Simulation summary

| crystal | space group | system | functional | result |
|---|---|---|---|---|
| 3C-carborundum | F4̄3m, no. 216 | V_Si defect, polytype: 3C, defect charge: -1, total spin: 3/2, approx. defect point group: Td | PBEsol on HSE06 geometries | net spin on all the C atoms 2.78 electrons; net spin on all the Si atoms 0.22 electrons |
| α-cristobalite SiO₂(101) with a single-silanol density of 4.9 nm⁻² | - | band of the antisymmetric Hf-Cl stretch of Cl bonded to Hf (one mode per cell) at the reacting site before the step O-HfCl3* + NH3 → O-HfCl2(NH2)* + HCl (earlier: HfCl4 binds at O-H and loses Cl as HCl), cell covering 1.6 square nanometres | DFT-PBEsol | mean length of the stretching bonds 2.369 Å |